Simulation summary

Formula	System	Functional	Remark	Transition-state energy relative to the gas-phase reactant [eV]
reaction Ru(cymene)(tmm)* → Ru(cyclo[C(C(CH3)2)CHCHC(CH3)CHCH])(tmm)* + H* on Ru(0001) precovered with 3.8 NH per nm²	1.59 nm² cell, cymene: p-cymene, tmm: trimethylenemethane	r²SCAN+rVV10//rev-vdW-DF2	the same calculation in rev-vdW-DF2 missed its lab check on clean surfaces' barriers; any barrier to entering the layer is left out	-1.03